Relaxed structures from a DFT study of an ordered monolayer of the carboxylic acid C12H24O3 (R-COOH → RCOO* + ½ H2, R = 11-hydroxyundecyl) on bare TiN(100)

They can include metastable forms, forms that only their symmetry keeps from distorting, and reference structures, such as a clean host or a free molecule. Many lattices were held, and may come from another functional. Learned potentials proposed many of the starting structures, and made any amorphous part.

A slab (24 C, 46 H, 20 N, 6 O and 20 Ti atoms), relaxed in rev-vdW-DF2 with the first 20 atoms held:
116
Lattice="0 10.77 0 -4.1423 -0.8285 0 0 0 42" pbc="T T F"
Ti -2.071 -0.414 1
N 0 0 1
N -2.485 1.657 1
Ti -0.414 2.071 1
Ti -2.9 3.728 1
N -0.828 4.142 1
N -3.314 5.799 1
Ti -1.243 6.213 1
Ti -3.728 7.87 1
N -1.657 8.285 1
N -2.071 -0.414 3.112
Ti 0 0 3.112
Ti -2.485 1.657 3.112
N -0.414 2.071 3.112
N -2.9 3.728 3.112
Ti -0.828 4.142 3.112
Ti -3.314 5.799 3.112
N -1.243 6.214 3.112
N -3.728 7.87 3.112
Ti -1.657 8.285 3.112
Ti -0.415 2.053 5.223
Ti -2.906 3.726 5.234
N -0.834 4.142 5.238
Ti -1.251 6.23 5.222
Ti -3.721 7.875 5.234
Ti -2.062 10.355 5.235
N -2.488 1.654 5.257
N -3.318 5.801 5.254
N -1.651 8.29 5.26
N -4.136 9.939 5.26
Ti -0.843 4.14 7.229
N -0.442 2.087 7.304
N -1.262 6.19 7.301
N -3.703 7.888 7.314
N -2.039 10.351 7.315
Ti -4.125 -0.819 7.374
Ti -2.496 1.658 7.375
N -2.913 3.726 7.366
Ti -3.323 5.796 7.366
Ti -1.636 8.284 7.374
O -3.936 -0.513 9.402
O -2.739 1.413 9.426
O -3.647 5.916 9.409
O -1.358 8.057 9.41
C -3.382 0.467 10.001
C -0.477 7.34 9.992
H -1.722 5.278 11.232
C -3.544 0.545 11.504
C -0.613 7.131 11.479
H -4.138 4.222 11.582
H -0.263 2.05 11.678
H -0.503 10.3 11.67
C -0.881 5.66 11.842
H -1.437 7.765 11.841
H -2.662 1.058 11.926
H -3.824 6.64 11.967
H -2.92 9.309 11.979
C -3.792 9.963 12.169
H -2.196 3.603 13.197
C -1.211 5.533 13.329
H -2.119 6.132 13.545
C -4.053 -0.704 13.671
H -0.502 3.521 13.711
H -0.812 0.744 13.844
C -1.435 4.105 13.827
H -0.896 8.977 13.781
H -0.401 5.998 13.924
H -3.216 -0.171 14.167
H -3.32 8.1 14.192
C -0.102 9.526 14.323
H -2.725 2.084 15.253
C -1.879 4.08 15.291
H -2.84 4.625 15.387
H -1.322 7.585 15.807
C -0.467 9.57 15.806
H -1.061 2.157 15.853
C -2.036 2.681 15.884
H -1.149 4.65 15.899
H -1.416 10.125 15.932
H -3.779 6.816 16.338
C -0.608 8.174 16.415
H -3.843 9.314 16.365
H -3.276 0.662 17.305
C -2.554 2.7 17.323
H -3.548 3.19 17.349
H -1.815 6.14 17.816
H -1.886 3.332 17.939
C -1.074 8.17 17.871
H -2.065 8.658 17.94
H -1.649 0.847 17.971
C -2.654 1.311 17.953
H -0.158 6.286 18.412
C -1.159 6.761 18.457
H -0.388 8.784 18.486
H -3.883 -0.758 19.313
H -0.115 2.571 19.344
C -3.237 1.312 19.367
H -2.335 4.65 19.753
C -1.678 6.709 19.896
H -2.69 7.156 19.934
C -3.293 -0.092 19.971
H -2.643 1.978 20.021
H -2.272 10.251 20.016
H -0.711 4.836 20.433
C -1.725 5.276 20.43
H -1.038 7.34 20.543
C -3.904 -0.129 21.365
H -0.791 1.092 21.353
C -2.309 5.163 21.826
H -3.349 5.542 21.835
O -4.007 9.297 21.88
H -3.098 8.949 21.962
H -3.318 0.506 22.059
O -2.272 3.774 22.213
H -1.724 5.777 22.542
H -2.918 3.625 22.926

A slab (24 C, 46 H, 20 N, 6 O and 20 Ti atoms), relaxed in rev-vdW-DF2 with the first 20 atoms held:
116
Lattice="5.7992 3.3138 0 -3.3138 5.7992 0 0 0 42" pbc="T T F"
N 0 0 1
Ti -0.414 2.071 1
N 1.657 2.485 1
Ti 3.728 2.9 1
N -0.828 4.142 1
Ti 1.243 4.556 1
N 3.314 4.971 1
Ti -1.243 6.213 1
N 0.828 6.628 1
Ti 2.9 7.042 1
Ti 0 0 3.112
N -0.414 2.071 3.112
Ti 1.657 2.485 3.112
N 3.728 2.9 3.112
Ti -0.828 4.142 3.112
N 1.243 4.557 3.112
Ti 3.314 4.971 3.112
N -1.243 6.213 3.112
Ti 0.828 6.628 3.112
N 2.9 7.042 3.112
Ti -0.406 2.097 5.227
Ti 3.701 2.908 5.227
N 5.798 3.314 5.239
Ti 1.244 4.558 5.243
Ti -1.217 6.205 5.228
Ti 2.891 7.016 5.227
N 1.655 2.481 5.26
N -0.832 4.144 5.259
N 3.318 4.97 5.265
N 0.829 6.631 5.263
Ti 2.484 9.11 7.215
N -0.389 2.055 7.307
N 3.742 2.924 7.306
N -1.258 6.188 7.316
N 2.875 7.055 7.315
Ti 1.67 2.48 7.379
Ti -0.832 4.132 7.376
N 1.244 4.56 7.381
Ti 3.313 4.991 7.391
Ti 0.811 6.626 7.385
O 1.937 2.27 9.419
O -1.025 3.85 9.405
O 3.633 5.204 9.445
O 0.585 6.928 9.429
C 2.972 1.791 10.004
C -1.474 2.813 10
H 0.567 3.977 11.371
H 1.836 8.519 11.358
H -0.551 1.682 11.513
C 3.095 2.064 11.485
C -1.112 2.635 11.459
H 2.593 3.028 11.671
C -0.28 3.769 12.049
H 3.755 5.779 12.029
H 1.648 6.878 11.981
H -0.814 7.093 12.016
C 1.211 7.891 12.022
H -0.882 4.696 12.071
H 1.964 4.733 13.339
H -2.535 5.91 13.335
H 0.8 2.495 13.425
C 4.567 2.645 13.447
C 0.232 3.446 13.452
H 4.066 3.633 13.465
C 1.121 4.543 14.033
H 3.158 7.609 14.048
C 2.659 8.596 14.019
H -0.621 3.268 14.136
H 0.55 5.49 14.081
H 0.655 7.792 14.115
H 3.414 5.484 15.298
H -1.135 6.73 15.296
H -0.33 1.084 15.383
H 2.24 3.261 15.369
C 1.672 4.21 15.418
C -3.127 5.904 15.415
H -1.206 5.116 16.017
C 2.567 5.307 15.99
C -1.724 6.094 15.986
H 2 6.257 16.027
H 0.83 4.027 16.113
H 2.08 8.583 16.104
H -0.954 2.961 17.248
H 0.28 7.546 17.246
H 3.688 4.048 17.349
C 1.604 0.918 17.381
H 1.089 1.897 17.353
C 3.113 4.993 17.382
H 0.218 5.924 17.946
C 3.994 6.107 17.938
C -0.3 6.901 17.936
H 3.421 7.053 17.948
H 2.269 4.814 18.077
H -2.295 6.082 18.074
H 0.441 3.842 19.159
H 1.748 8.301 19.161
H -0.673 1.584 19.333
C -1.265 2.519 19.342
H 2.553 2.692 19.332
C -0.259 7.505 19.34
C -0.402 3.67 19.855
H -1.001 4.597 19.884
H 1.665 6.672 19.877
C 1.171 7.658 19.854
H 3.687 5.664 20.034
H -0.837 6.862 20.033
H 0.748 2.478 21.245
C 0.163 3.419 21.237
C 1.241 8.265 21.24
H 4.044 3.449 21.252
O 1.012 4.54 21.579
O 2.638 8.421 21.585
H -0.665 3.327 21.968
H 0.739 7.595 21.966
H 1.448 4.352 22.429
H -3.102 5.577 22.436

A slab (24 C, 46 H, 20 N, 6 O and 20 Ti atoms), relaxed in rev-vdW-DF2 with the first 20 atoms held:
116
Lattice="0 10.77 0 -4.1423 -0.8285 0 0 0 42" pbc="T T F"
Ti -2.071 -0.414 1
N 0 0 1
N -2.485 1.657 1
Ti -0.414 2.071 1
Ti -2.9 3.728 1
N -0.828 4.142 1
N -3.314 5.799 1
Ti -1.243 6.213 1
Ti -3.728 7.87 1
N -1.657 8.285 1
N -2.071 -0.414 3.112
Ti 0 0 3.112
Ti -2.485 1.657 3.112
N -0.414 2.071 3.112
N -2.9 3.728 3.112
Ti -0.828 4.142 3.112
Ti -3.314 5.799 3.112
N -1.243 6.214 3.112
N -3.728 7.87 3.112
Ti -1.657 8.285 3.112
Ti -2.081 -0.397 5.222
Ti -0.415 2.074 5.237
Ti -2.9 3.723 5.236
Ti -1.233 6.195 5.22
Ti -3.728 7.871 5.235
N -1.657 8.285 5.237
N -0.006 0.001 5.258
N -2.486 1.661 5.261
N -0.829 4.137 5.264
N -3.309 5.798 5.253
Ti -1.658 8.284 7.227
N -0.403 2.085 7.32
N -2.91 3.714 7.319
N -1.221 6.239 7.296
N -2.092 10.329 7.301
Ti -2.482 1.653 7.374
Ti -0.833 4.148 7.382
Ti -3.303 5.803 7.36
N -3.728 7.871 7.363
Ti -0.012 10.764 7.372
O -0.36 0.094 9.432
O -2.208 1.408 9.397
O -1.102 4.407 9.429
O -2.963 5.704 9.395
C -1.349 0.68 9.995
C -1.988 5.132 9.993
H -2.29 -0.386 11.541
C -1.565 0.451 11.478
C -1.893 5.331 11.49
H -2.966 2.075 11.601
H -3.505 6.761 11.587
H -1.9 7.499 11.585
H -0.836 5.213 11.786
H -0.624 0.094 11.929
H -2.441 4.487 11.949
C -2.483 6.649 11.991
C -2.122 1.68 12.195
H -1.347 2.47 12.191
C -2.52 6.713 13.517
H -3.373 0.642 13.626
C -2.58 1.417 13.628
H -0.081 8.868 13.594
H -3.915 3.116 13.673
H -2.667 8.866 13.763
H -3.045 5.815 13.898
H -1.491 6.659 13.925
C -3.223 7.956 14.063
H -1.746 1.001 14.227
C -3.109 2.684 14.301
H -2.304 3.445 14.326
C -3.384 7.924 15.583
H -1.01 9.993 15.635
C -3.644 2.475 15.718
H -0.306 2.542 15.7
H -0.834 5.009 15.703
H -3.645 -0.718 15.902
H -3.899 6.984 15.868
H -2.385 7.88 16.061
C -0.028 9.935 16.145
C -0.035 4.591 16.348
H -2.841 2.058 16.357
H -3.371 4.522 16.362
H -2.046 0.283 17.668
H -1.926 6.094 17.729
C -0.253 9.848 17.654
H -1.379 3.636 17.752
C -0.578 4.402 17.764
H -0.758 8.89 17.891
H -0.565 1.191 17.993
C -1.081 0.235 18.21
H -3.417 8.984 18.171
H -3.918 3.169 18.412
C -1.122 5.692 18.378
H -0.323 6.46 18.38
C -1.355 0.134 19.712
H -3.141 1.359 19.695
H -3.008 7.221 19.695
H -2.452 4.746 19.805
C -1.663 5.523 19.799
H -1.892 9.961 19.929
H -1.652 2.267 20.006
C -2.173 1.317 20.233
H -0.398 0.064 20.263
C -2.222 6.828 20.367
H -1.427 7.596 20.404
H -0.856 5.143 20.456
C -2.443 1.251 21.731
H -3.64 5.936 21.737
C -2.814 6.673 21.755
H -4.079 2.35 21.917
H -2.981 0.318 21.985
O -3.152 2.406 22.217
O -3.296 7.965 22.178
H -1.493 1.235 22.293
H -2.05 6.294 22.464
H -3.913 7.842 22.922

A slab (12 C, 23 H, 12 N, 3 O and 12 Ti atoms), relaxed in rev-vdW-DF2 with the first 12 atoms held:
62
Lattice="-3.3138 5.7992 0 -4.1423 -0.8285 0 0 0 42" pbc="T T F"
Ti -2.071 -0.414 1
N 0 0 1
Ti -4.557 1.243 1
N -2.485 1.657 1
N -4.971 3.314 1
Ti -2.9 3.728 1
N -2.071 -0.414 3.112
Ti 0 0 3.112
N -4.557 1.243 3.112
Ti -2.485 1.657 3.112
Ti -4.971 3.314 3.112
N -2.9 3.728 3.112
Ti -4.555 1.244 5.247
N -2.484 1.657 5.247
Ti -2.9 3.748 5.232
Ti -5.385 5.364 5.229
N -0.004 0.005 5.256
N -4.967 3.309 5.263
Ti -2.485 1.659 7.244
N -2.096 -0.403 7.311
N -2.876 3.714 7.321
N -4.555 1.246 7.383
Ti -4.958 3.315 7.384
Ti -3.319 5.794 7.367
O -4.792 3.638 9.447
O -3.583 5.56 9.4
C -4.291 4.676 9.998
H -2.991 0.425 11.134
H -1.436 1.276 11.114
C -4.575 4.946 11.456
C -2.005 0.482 11.633
H -5.149 4.107 11.881
H -3.606 5.002 11.985
H -2.373 2.966 12.713
H -3.912 2.126 12.936
C -2.164 0.854 13.105
C -2.875 2.187 13.321
H -2.708 0.052 13.644
H -1.16 0.901 13.572
H -3.072 4.733 14.388
H -4.611 3.926 14.71
C -2.883 2.619 14.788
C -3.552 3.969 15.032
H -1.839 2.66 15.155
H -3.385 1.842 15.399
H -4.487 -0.096 16.024
H -1.877 -0.046 16.427
C -3.477 4.432 16.487
C -0.808 -0.003 16.712
H -6.558 3.645 16.802
H -3.964 3.687 17.145
H -4.928 1.762 17.558
H -2.342 1.907 18.045
C -0.683 0.513 18.146
C -1.263 1.92 18.295
H -3.755 -0.303 18.435
H -1.186 -0.189 18.839
H -2.409 3.977 19.596
C -5.212 1.693 19.68
O -5.588 3.081 19.743
H -4.145 1.67 19.958
H -1.615 1.932 20.444

A slab (12 C, 23 H, 12 N, 3 O and 12 Ti atoms), relaxed in rev-vdW-DF2 with the first 12 atoms held:
62
Lattice="-3.3138 5.7992 0 -4.1423 -0.8285 0 0 0 42" pbc="T T F"
Ti -2.071 -0.414 1
N 0 0 1
Ti -4.557 1.243 1
N -2.485 1.657 1
N -4.971 3.314 1
Ti -2.9 3.728 1
N -2.071 -0.414 3.112
Ti 0 0 3.112
N -4.557 1.243 3.112
Ti -2.485 1.657 3.112
Ti -4.971 3.314 3.112
N -2.9 3.728 3.112
N -0.001 0 5.247
Ti -4.556 1.264 5.23
Ti -2.9 3.708 5.231
Ti -5.385 5.384 5.247
N -2.481 1.652 5.257
N -4.975 3.318 5.262
Ti -3.314 5.797 7.243
N -4.531 1.231 7.313
N -2.924 3.741 7.319
Ti -2.48 1.662 7.372
Ti -4.982 3.312 7.381
N -5.386 5.383 7.385
O -2.211 1.902 9.412
O -5.153 3 9.438
C -5.654 1.968 10.002
H -3.641 0.469 11.053
H -1.024 0.409 11.239
C -5.357 1.728 11.463
C -4.572 0.418 11.649
H -4.792 2.585 11.861
H -2.174 2.492 12.009
H -5.823 4.71 12.735
H -3.186 4.639 12.951
C -4.239 0.155 13.116
C -6.751 4.673 13.338
H -3.67 1.014 13.526
H -1.034 0.936 13.704
H -4.66 3.2 14.496
H -2.028 3.127 14.665
C -6.407 4.441 14.81
C -5.609 3.165 15.066
H -2.526 -0.486 15.193
H -3.201 5.238 15.4
H -3.605 1.605 16.268
H -1.021 1.607 16.331
C -5.306 2.919 16.545
C -4.58 1.599 16.793
H -4.7 3.757 16.944
H -6.252 2.928 17.12
H -0.197 -0.035 17.945
H -2.73 -0.13 17.993
C -4.36 1.276 18.273
C -3.729 -0.104 18.469
H -3.726 2.055 18.738
H -5.334 1.312 18.799
C -3.61 -0.521 19.929
H -5.57 3.833 19.857
O -6.517 3.906 20.082
H -0.451 0.375 20.424
H -2.926 0.155 20.478

A slab (12 C, 23 H, 12 N, 3 O and 12 Ti atoms), relaxed in rev-vdW-DF2 with the first 12 atoms held:
62
Lattice="-3.3138 5.7992 0 -4.1423 -0.8285 0 0 0 42" pbc="T T F"
Ti -2.071 -0.414 1
N 0 0 1
Ti -4.557 1.243 1
N -2.485 1.657 1
N -4.971 3.314 1
Ti -2.9 3.728 1
N -2.071 -0.414 3.112
Ti 0 0 3.112
N -4.557 1.243 3.112
Ti -2.485 1.657 3.112
Ti -4.971 3.314 3.112
N -2.9 3.728 3.112
N -4.142 -0.828 5.247
Ti -4.565 1.262 5.23
Ti -2.893 3.71 5.23
Ti -5.384 5.384 5.247
N -2.488 1.651 5.258
N -4.969 3.32 5.261
Ti -3.313 5.798 7.243
N -4.575 1.223 7.316
N -2.883 3.749 7.32
Ti -2.494 1.661 7.373
Ti -4.96 3.317 7.381
N -5.384 5.384 7.384
O -2.834 1.78 9.419
O -4.68 3.101 9.435
C -3.824 2.342 10.004
H -0.988 1.036 11.024
H -3.395 -0.054 11.284
C -4.019 2.015 11.465
C -4.272 0.509 11.654
H -4.866 2.604 11.851
H -3.111 2.311 12.022
H -4.797 4.952 12.698
H -3.072 4.72 13.006
C -4.548 0.154 13.113
C -3.961 5.29 13.341
H -1.286 1.552 13.471
H -3.699 0.488 13.743
H -5.262 3.072 14.412
H -3.537 2.918 14.768
C -4.264 4.954 14.801
H -1.86 -0.297 15.12
C -4.457 3.462 15.065
H -3.444 5.334 15.441
H -1.483 2.009 16.119
H -3.905 1.164 16.517
C -4.785 3.134 16.523
C -4.872 1.634 16.791
H -5.744 3.615 16.8
H -4.018 3.579 17.185
H -1.724 0.09 17.785
H -4.157 -0.621 18.223
C -5.207 1.274 18.24
C -1.022 0.592 18.477
H -2.068 2.495 18.499
H -4.493 1.778 18.921
H -5.301 4.106 19.8
C -1.347 0.18 19.907
O -4.501 4.565 20.119
H -2.37 0.504 20.182
H -0.655 0.667 20.614

A slab (24 C, 46 H, 28 N, 6 O and 28 Ti atoms), relaxed in rev-vdW-DF2 with the first 28 atoms held:
132
Lattice="-5.7992 7.4561 0 -5.7992 -3.3138 0 0 0 42" pbc="T T F"
Ti -6.214 -1.243 1
N -4.142 -0.829 1
Ti -2.071 -0.414 1
N 0 0 1
N -6.628 0.828 1
Ti -4.557 1.243 1
N -2.485 1.657 1
N -9.113 2.485 1
Ti -7.042 2.9 1
N -4.971 3.314 1
Ti -2.9 3.728 1
Ti -9.527 4.556 1
N -7.456 4.971 1
Ti -5.385 5.385 1
N -6.214 -1.243 3.112
Ti -4.142 -0.829 3.112
N -2.071 -0.414 3.112
Ti 0 0 3.112
Ti -6.628 0.828 3.112
N -4.557 1.243 3.112
Ti -2.485 1.657 3.112
Ti -9.113 2.485 3.112
N -7.042 2.9 3.112
Ti -4.971 3.314 3.112
N -2.9 3.728 3.112
N -9.527 4.557 3.112
Ti -7.456 4.971 3.112
N -5.385 5.385 3.112
Ti -6.234 -1.266 5.23
N -4.146 -0.828 5.247
Ti -2.055 -0.413 5.229
N -6.628 0.829 5.243
Ti -4.538 1.255 5.218
N -9.11 2.486 5.245
Ti -7.02 2.923 5.231
Ti -2.919 3.715 5.218
Ti -9.525 4.557 5.229
Ti -5.404 5.382 5.231
N -2.486 1.655 5.257
N -4.97 3.316 5.26
N -11.593 4.139 5.261
N -7.461 4.974 5.264
Ti -4.151 -0.841 7.233
Ti -6.627 0.828 7.226
Ti -9.103 2.499 7.23
N -2.098 -0.4 7.314
N -8.679 0.439 7.311
N -4.574 1.219 7.319
N -5.357 5.37 7.309
N -6.214 -1.236 7.384
Ti -0.012 0.004 7.377
Ti -2.498 1.66 7.373
N -7.039 2.891 7.389
Ti -4.96 3.302 7.38
N -9.526 4.556 7.369
Ti -7.449 4.974 7.391
O -2.75 1.873 9.433
O -4.622 3.164 9.446
O -7.267 5.282 9.43
O -5.926 7.113 9.409
C -3.627 2.598 10.019
C -6.517 6.148 10.001
H -8.793 1.655 11.048
H -7.344 0.638 11.18
H -10.128 3.551 11.381
H -5.956 -1.97 11.479
C -3.413 2.886 11.486
C -6.292 5.978 11.484
C -8.336 0.832 11.63
H -6.08 4.905 11.631
H -2.918 2.025 11.963
H -4.39 3.059 11.967
H -7.258 6.158 11.991
C -10.988 3.539 12.074
H -3.629 -1.59 12.23
C -5.59 -2.476 12.392
H -7.931 3.369 12.621
H -6.41 2.479 12.74
H -5.089 0.345 12.846
C -4.412 -1.718 13.003
H -10.636 3.07 13.01
H -6.431 -2.486 13.114
C -8.17 1.275 13.084
C -7.407 2.593 13.21
H -9.17 1.387 13.547
C -4.742 -0.362 13.625
H -2.712 0.376 13.656
H -7.652 0.483 13.656
H -9.76 5.102 13.792
H -5.57 4.364 14.145
H -7.134 5.182 14.159
H -5.586 -0.482 14.333
C -3.541 0.214 14.373
H -4.104 2.315 14.454
C -7.228 3.085 14.649
C -6.523 4.439 14.706
H -3.175 -0.547 15.09
C -3.795 1.508 15.146
H -8.219 3.162 15.139
H -1.707 2.037 15.215
H -6.653 2.336 15.225
H -10.411 2.935 15.419
H -6.188 7.044 15.454
H -4.633 1.359 15.853
C -2.551 1.925 15.925
C -5.536 6.351 16.021
H -8.761 0.741 16.078
C -6.223 4.986 16.103
H -5.222 -1.745 16.618
H -2.277 1.098 16.607
H -9.423 4.96 16.559
H -6.352 0.247 16.681
C -2.679 3.213 16.739
H -5.579 4.273 16.653
H -7.162 5.082 16.684
C -4.534 -2.401 17.18
C -7.155 0.201 17.44
C -10.984 3.681 17.363
H -3.493 3.102 17.48
H -7.346 2.358 17.592
H -10.303 3.013 17.928
H -6.104 7.095 17.973
H -6.904 -0.638 18.114
C -7.11 1.488 18.234
O -3.617 -0.405 18.3
H -4.336 0.256 18.406
C -4.16 -1.719 18.494
O -5.761 1.606 18.751
H -9.184 5.143 19.014
H -7.835 1.465 19.071
H -5.04 -1.679 19.166
H -5.676 2.433 19.257

A slab (24 C, 46 H, 28 N, 6 O and 28 Ti atoms), relaxed in rev-vdW-DF2 with the first 28 atoms held:
132
Lattice="-5.7992 7.4561 0 -5.7992 -3.3138 0 0 0 42" pbc="T T F"
Ti -6.214 -1.243 1
N -4.142 -0.829 1
Ti -2.071 -0.414 1
N 0 0 1
N -6.628 0.828 1
Ti -4.557 1.243 1
N -2.485 1.657 1
N -9.113 2.485 1
Ti -7.042 2.9 1
N -4.971 3.314 1
Ti -2.9 3.728 1
Ti -9.527 4.556 1
N -7.456 4.971 1
Ti -5.385 5.385 1
N -6.214 -1.243 3.112
Ti -4.142 -0.829 3.112
N -2.071 -0.414 3.112
Ti 0 0 3.112
Ti -6.628 0.828 3.112
N -4.557 1.243 3.112
Ti -2.485 1.657 3.112
Ti -9.113 2.485 3.112
N -7.042 2.9 3.112
Ti -4.971 3.314 3.112
N -2.9 3.728 3.112
N -9.527 4.557 3.112
Ti -7.456 4.971 3.112
N -5.385 5.385 3.112
Ti -6.197 -1.26 5.22
Ti -2.07 -0.43 5.244
N -6.635 0.826 5.24
Ti -4.556 1.233 5.226
N -2.482 1.652 5.249
N -9.112 2.49 5.24
Ti -7.016 2.924 5.217
Ti -2.926 3.72 5.228
Ti -9.526 4.576 5.23
Ti -5.403 5.393 5.225
N -4.14 -0.827 5.259
N -4.97 3.316 5.257
N -11.597 4.142 5.266
N -7.459 4.972 5.264
Ti -6.633 0.824 7.223
Ti -2.499 1.652 7.244
Ti -9.112 2.48 7.221
N -6.243 -1.23 7.318
N -7.055 2.869 7.297
N -9.504 4.542 7.308
N -5.367 5.406 7.323
Ti -5.793 -3.296 7.391
Ti -4.148 -0.835 7.381
N -2.066 -0.407 7.389
N -8.697 0.416 7.392
N -4.566 1.24 7.365
Ti -4.968 3.321 7.371
Ti -7.435 4.976 7.383
O -4.347 -1.091 9.408
O -5.307 3.422 9.421
O -7.256 4.592 9.441
O -5.503 -3.044 9.46
C -4.833 -2.108 10.015
C -6.406 3.794 9.964
H -8.267 1.839 10.335
H -6.637 1.12 10.441
C -7.377 1.739 10.989
C -6.769 3.128 11.266
H -10.089 3.147 11.423
H -3.493 3.056 11.45
C -4.562 -2.163 11.501
H -3.57 -1.7 11.634
H -1.907 2.293 11.617
H -7.493 3.748 11.814
H -5.861 2.999 11.878
H -6.696 6.618 11.935
H -5.277 -1.472 11.988
C -2.615 2.983 12.12
C -10.418 3.91 12.152
C -7.774 1.047 12.291
C -5.967 6.809 12.746
H -4.592 1.06 12.824
H -8.478 1.701 12.842
H -2.996 0.312 12.931
H -6.879 0.955 12.937
H -9.677 3.896 12.972
H -5.384 4.75 13.01
H -0.573 0.186 13.353
C -3.671 1.026 13.438
C -3.024 2.408 13.476
H -7.861 4.913 13.608
C -5.798 5.571 13.626
H -3.718 3.117 13.971
H -2.13 2.364 14.131
H -4.129 -1.577 14.34
C -7.053 5.081 14.345
H -5.689 -0.744 14.396
H -6.333 3.047 14.436
H -5.021 5.782 14.387
C -3.996 0.525 14.846
C -4.707 -0.824 14.904
H -8.797 3.002 15.012
H -7.418 5.861 15.04
C -6.787 3.791 15.122
H -3.057 0.458 15.43
H -4.621 1.282 15.358
H -7.208 1.163 15.707
C -8.015 3.164 15.779
H -11.147 4.075 15.787
H -6.028 3.996 15.901
H -0.977 0.957 15.953
H -3.853 4.263 16.245
C -4.919 -1.324 16.334
C -5.789 -2.577 16.401
C -7.691 1.828 16.45
H -8.441 3.866 16.52
H -3.934 -1.513 16.803
H -5.399 -0.522 16.931
H -2.236 2.448 16.877
C -8.901 1.106 17.042
H -6.941 1.995 17.248
H -4.656 2.142 17.405
C -2.721 3.069 17.651
C -0.213 0.224 17.822
H -9.387 1.746 17.803
O -1.287 -0.722 17.901
H -2.103 -0.198 18.071
C -3.909 2.308 18.203
H -10.902 3.859 18.191
H -6.21 -2.237 18.503
H -7.778 -0.101 18.458
O -3.438 1.035 18.71
H -4.205 0.516 19.016
H -4.394 2.877 19.018

A slab (24 C, 46 H, 28 N, 6 O and 28 Ti atoms), relaxed in rev-vdW-DF2 with the first 28 atoms held:
132
Lattice="-5.7992 7.4561 0 -5.7992 -3.3138 0 0 0 42" pbc="T T F"
Ti -6.214 -1.243 1
N -4.142 -0.829 1
Ti -2.071 -0.414 1
N 0 0 1
N -6.628 0.828 1
Ti -4.557 1.243 1
N -2.485 1.657 1
N -9.113 2.485 1
Ti -7.042 2.9 1
N -4.971 3.314 1
Ti -2.9 3.728 1
Ti -9.527 4.556 1
N -7.456 4.971 1
Ti -5.385 5.385 1
N -6.214 -1.243 3.112
Ti -4.142 -0.829 3.112
N -2.071 -0.414 3.112
Ti 0 0 3.112
Ti -6.628 0.828 3.112
N -4.557 1.243 3.112
Ti -2.485 1.657 3.112
Ti -9.113 2.485 3.112
N -7.042 2.9 3.112
Ti -4.971 3.314 3.112
N -2.9 3.728 3.112
N -9.527 4.557 3.112
Ti -7.456 4.971 3.112
N -5.385 5.385 3.112
Ti -6.197 -1.261 5.22
Ti -2.069 -0.431 5.244
N -6.635 0.825 5.239
Ti -4.556 1.233 5.227
N -2.482 1.651 5.249
N -9.111 2.49 5.238
Ti -7.017 2.923 5.217
Ti -2.925 3.72 5.229
Ti -9.527 4.574 5.23
Ti -5.403 5.394 5.226
N -4.139 -0.827 5.26
N -4.97 3.315 5.257
N -7.459 4.971 5.264
N -5.798 7.455 5.266
Ti -6.634 0.822 7.223
Ti -2.499 1.652 7.244
Ti -9.112 2.48 7.22
N -6.242 -1.231 7.318
N -7.055 2.868 7.296
N -9.503 4.54 7.307
N -5.367 5.405 7.322
Ti -5.794 -3.297 7.391
Ti -4.147 -0.836 7.381
N -2.066 -0.408 7.389
N -8.696 0.415 7.394
N -4.566 1.239 7.365
Ti -4.967 3.32 7.372
Ti -7.435 4.975 7.382
O -4.346 -1.096 9.408
O -5.308 3.422 9.42
O -7.258 4.589 9.44
O -5.502 -3.048 9.456
C -4.83 -2.115 10.013
C -6.409 3.789 9.962
H -8.269 1.827 10.322
H -6.637 1.113 10.42
C -7.378 1.725 10.973
C -6.773 3.114 11.259
H -3.492 3.036 11.428
H -10.091 3.13 11.411
C -4.551 -2.178 11.498
H -3.554 -1.726 11.627
H -1.903 2.274 11.585
H -7.5 3.731 11.809
H -5.867 2.985 11.872
H -6.694 6.604 11.923
H -5.258 -1.483 11.991
C -2.61 2.96 12.094
C -10.415 3.892 12.143
C -7.77 1.024 12.271
C -5.967 6.795 12.735
H -4.589 1.038 12.808
H -8.472 1.673 12.83
H -2.994 0.284 12.9
H -6.872 0.928 12.913
H -9.674 3.87 12.963
H -5.389 4.736 13.004
H -0.573 0.174 13.34
C -3.662 0.999 13.414
C -3.012 2.38 13.45
H -7.877 4.933 13.59
C -5.804 5.558 13.618
H -3.701 3.089 13.952
H -2.114 2.331 14.098
H -4.14 -1.604 14.334
C -7.065 5.073 14.329
H -5.687 -0.748 14.378
H -6.417 3.013 14.368
H -5.031 5.768 14.383
C -3.977 0.499 14.825
C -4.709 -0.838 14.891
H -8.862 3.048 15.024
H -7.417 5.845 15.039
C -6.822 3.762 15.078
H -4.585 1.266 15.344
H -3.034 0.418 15.399
H -7.318 1.144 15.642
C -8.051 3.171 15.767
H -6.03 3.927 15.833
H -11.193 4.075 15.799
H -1.004 0.986 15.933
H -3.937 4.292 16.24
C -4.934 -1.324 16.324
C -5.827 -2.56 16.397
C -7.755 1.815 16.409
H -8.425 3.878 16.53
H -3.954 -1.523 16.799
H -5.403 -0.507 16.909
H -2.326 2.456 16.866
C -8.971 1.124 17.025
H -6.977 1.945 17.186
H -4.739 2.146 17.367
C -2.811 3.082 17.636
C -0.279 0.264 17.823
H -9.428 1.779 17.792
O -1.372 -0.66 17.902
H -2.182 -0.126 18.069
C -4.01 2.328 18.176
H -10.982 3.889 18.21
H -7.874 -0.098 18.45
H -6.268 -2.183 18.488
O -3.546 1.065 18.712
H -4.317 0.53 18.977
H -4.514 2.908 18.971
